First-principles data

thermally activated (plasma-free) ALD of NbSi₂ on NbSi₂(101̄2) with Si termination, exposures in the order NbF₅, Si₂Cl₆, H₂, doses: 10 Pa for 2 s then 100 Pa for 10 s then 100 Pa for 10 s, with 5 s purges / a mean-field microkinetic model on rev-vdW-DF2 (worse than guessing on published processes) (remark: this model missed its lab check; saturation is unsure, as dense layers rebuild the surface; no growth of NbSi2; that may be false, as this functional puts deposition too far uphill; not yet steady) / net Nb growth per cycle (100 °C) 0.00 atoms/nm² / net Si growth per cycle (100 °C) 0.00 atoms/nm² / net Nb growth per cycle (200 °C) 0.00 atoms/nm² / net Si growth per cycle (200 °C) -0.0052 atoms/nm² / net Nb growth per cycle (300 °C) 0.017 atoms/nm² / net Si growth per cycle (300 °C) 0.010 atoms/nm²
InAs [F-43m], Y on In's site at the intrinsic stacking fault on (111), charge 0, relative to its site in the bulk / HSE06 on r2SCAN geometries (VASP) (remark: not checked against measurements) / site energy (0.4 Å from the fault's middle towards the cation face, in hexagonal stacking) -0.102 eV / site energy (3.1 Å from the fault's middle towards the anion face, in hexagonal stacking) -0.059 eV
anatase O₂Ti, Fe-on-Ti substitution, charge -1, spin 5/2, about D2d symmetry, nucleus: O with 2 Ti at 1.90 to 1.91 Å and 1 Fe at 2.04 Å, 2.04 Å from the atom with the most spin, mean of 2 alike / HSE06 / isotropic ¹⁷O hyperfine coupling a -10.6 MHz / axial ¹⁷O hyperfine coupling b (A∥ = a + 2b) -2.62 MHz / quadrupole coupling eQVzz/h of ¹⁷O 1.53 MHz / field-gradient asymmetry η 0.51 / net spin on the atom (in its Voronoi cell) 0.109 electrons / net s spin on the atom (in its PAW sphere) 0.007 electrons
pair of neutral C and Se atoms in vacuum, Se → C (at rest), vs. E_lab, classical scattering on the repulsive part of V(r), lowest state found / scalar-relativistic r2SCAN (remark: not checked against measurements) / nuclear stopping cross section (at 757 eV) 410 eV Å² / nuclear stopping cross section (at 2272 eV) 681 eV Å² / nuclear stopping cross section (at 7575 eV) 1030 eV Å² / nuclear stopping cross section (at 22725 eV) 1300 eV Å²
amorphous In-Ga-Zn oxide (In:Ga:Zn = 2:1:1), O atom (bonded to 2 In and 1 Zn at 1.94 to 2.11 Å), defect-free, quenched sample 4 / HSE06 on r2SCAN geometries (remark: such values missed their lab check; a learned potential made the glass) / quadrupole coupling C_Q of ¹⁷O -5.71 MHz
a-C:H with 36 at.% H (modeled as C₉₆H₅₄), one CO2 molecule, site of lowest insertion energy in one supercell, nearest atom of the unperturbed glass 2.25 Å from its center, tightest contact O–H 2.31 Å / PBE0-D3(BJ) on r2SCAN+rVV10 geometries (remark: not checked against measurements; the glass is a bond-switching model; for the intact gas, which may also react with the glass) / solution energy (from the free gas, negative if bound) -0.17 eV
wurtzite AlN with Mg on 16.7% of the cation sites and Si on 16.7% of the cation sites, (0001) film at -1% biaxial strain, one quasi-random Al32Mg8Si8N48 cell / r2SCAN+rVV10 / mean Born effective charge of Al (perpendicular to c) 2.55 e / mean Born effective charge of Al (along c) 2.69 e / mean Born effective charge of Mg (perpendicular to c) 1.82 e / mean Born effective charge of Mg (along c) 1.96 e / mean Born effective charge of Si (perpendicular to c) 3.09 e / mean Born effective charge of Si (along c) 3.17 e
the product complex of the gas-phase protolysis Ru(EtCp)2 + N2H4 → Ru(NH2NH)(EtCp) + EtCpH, singlet; EtCpH: 1-ethylcyclopentadiene / r2SCAN-D4//ωB97X-D3(BJ) (remark: not checked against measurements) / enthalpy at 298 K relative to the separated reactants 93.8 kJ/mol
the reaction BH2Cl* → BH2* + Cl* on Co(0001) / rev-vdW-DF2 (remark: not checked against measurements) / reaction energy (each species adsorbed separately) -0.27 eV
Ru(CO)(a) → Ru(a) + CO(a) on the RuAl(100) surface terminated by Al / r2SCAN+rVV10//rev-vdW-DF2 (remark: the same calculation in rev-vdW-DF2 missed its lab check) / activation barrier from the adsorbed reactant 1.99 eV
gas-phase reaction W(NEt2)6 + NH3 → W(NH2)(NEt2)5 + HNEt2 / ωB97M-V//PBE0-D3(BJ) (remark: not checked against measurements) / reaction enthalpy at 298 K -24.1 kJ/mol / Gibbs energy of reaction at 298 K and 1 bar -44 kJ/mol / Gibbs energy of reaction at 500 K and 1 bar -57 kJ/mol / Gibbs energy of reaction at 700 K and 1 bar -71 kJ/mol
amorphous oxide with a metal composition of In:Ga:Zn = 4:2:3, O atom (bonded to 1 In and 2 Ga at 1.84 to 2.12 Å), quenched structure 5, no defects / r2SCAN (remark: such values missed their lab check; a learned potential made the glass) / quadrupole coupling C_Q of ¹⁷O 5.34 MHz / field-gradient asymmetry η 0.15
the fcc Cu(111) / C2/m Al8Mo3(010) junction, listed from the bottom up, matched at 16:1 surface cells, strained by up to 2.9%, each crystal's close-packed rows turned from the last one's by 1° / RPBE (remark: the same calculation in r2SCAN missed its lab check; an idealized interface) / work of adhesion (between the lower Cu and the upper Al8Mo3) 2.39 J/m²
Al₂Ge₂La [No. 164], r2SCAN lattice parameters and atomic positions / HSE06 + Boltzmann transport with a constant mean free path (remark: the same calculation in r2SCAN missed its lab check; so anisotropic that a polycrystal's value can lie far from the mean) / ordinary weak-field Hall coefficient at 295 K (negative if electron-like) (field along a) -7.24 ×10⁻¹⁰ m³/C / ordinary weak-field Hall coefficient at 295 K (negative if electron-like) (field along c) -2.26 ×10⁻¹⁰ m³/C / ordinary weak-field Hall coefficient at 295 K (negative if electron-like) (averaged over directions) -5.58 ×10⁻¹⁰ m³/C
clean W(110) surface, HfCl4 adsorbed on a full inhibitor layer of 1,2-ethanedithiol (bound by ethanedithiol → C2H4* + 2 S* + H2; 2.0 per nm²), 1.48 nm² supercell, gas pressure 10 Pa / transition-state theory on optB88-vdW//r2SCAN+rVV10 (remark: not checked against measurements; the inhibitors move aside, over an unknown barrier; with estimated vibrations) / log10 of the equilibrium fractional coverage by the intact molecule, ignoring reactions (250 °C) -4.7
In2O3 (Ia-3) with Zr on 6.25% of the In sites (1.9×10²¹ cm⁻³), periodic array of neutral dopants, site beside 6 O, at the undoped r2SCAN lattice, site symmetry 2, no spin-orbit coupling / HSE06 on r2SCAN geometries (remark: this method missed its lab check; another form is close in energy, and other methods may prefer it) / theoretical change in the band gap (undoped host with as many electrons in jellium) -0.203 eV / rise of the absorption edge (undoped host with as many electrons in jellium) 1.597 eV / optical effective mass (undoped host with as many electrons in jellium) 0.428 m_e / unscreened plasma energy (undoped host with as many electrons in jellium) 2.48 eV
the gas-phase dissociative ionization e⁻ + SiEtF2 → SiF2 + C2H5⁺ + 2 e⁻ / ωB97M-V//ωB97X-D3(BJ) (remark: not checked against measurements) / thermochemical threshold energy at 0 K 9.45 eV
fluorinated β-Ga2O3(010), with 11.6 F per nm², reaction Ga(HCOO)3* → Ga vacancy + Ga(HCOO)3(g) at a top Ga atom (originally bonded to 3 F and 2 O), 1.37 nm² cell / HSE06-D3(BJ)//r2SCAN+rVV10 (remark: not checked against measurements; a state may be metastable; the surface is metastable, as it has a lower form) / desorption energy of the etch product 5.15 eV
one adsorbed copper atom on the (111) surface of Cu / r2SCAN+rVV10 (remark: this method missed its lab check on barriers) / hopping diffusion barrier in the easiest direction 0.058 eV
reaction Mo((CH3)3CN)2(N(CH3)2)* → Mo((CH3)3CN)2* + N(CH3)2* on Si-terminated hexagonal MoSi2(10-11) / rev-vdW-DF2 (remark: this method puts whole depositions too far uphill) / reaction energy (each species adsorbed separately) -0.49 eV
the reaction SiH3N(CH3)2* → SiH2N(CH3)2* + H* on Si-terminated NiSi2(111) / optB88-vdW//rev-vdW-DF2 (remark: not checked against measurements) / reaction energy (each species adsorbed separately) -0.43 eV
(110) surface of niobium carrying 4.9 Cl per nm² on the terrace, etch step *NbCl4 + *Cl → NbCl5(g) (the Nb is an adatom, and takes Cl from the terrace), 1.23 nm² slab cell / r2SCAN+rVV10 / zero-point correction to the reaction energy (to the separated products) -0.03 eV
hydroxylated monoclinic ZrO2(-111), with 4.5 bridging OH per nm², C atom (in C5H9O2; bonded to 4 C) of reacted tBuCOOH (split into C5H9O2 (on Zr) and H (on O)), coverage 0.75 per nm² / HSE06 ΔSCF on r2SCAN+rVV10 geometries (remark: its lab check passed, but had no case like this; other products may be lower) / core-level C 1s binding energy (from the vacuum level of the adsorbate-free surface, calibrated to one measured line) 290.32 eV
m-HfO₂, vacant O site neighboring a Nb-on-Hf substitution, O site, CN = 3 (Hf), d_avg = 2.08 Å, M = 1 μB (q = +2), 0 μB (q = +1) / HSE06 (remark: a lower electronic state was found; the host also self-traps holes; such energies were too low in their lab check) / vertical emission energy if radiative (hole capture at charge +1) 2.51 eV / vertical photoionization energy (hole release from charge +2) 4.54 eV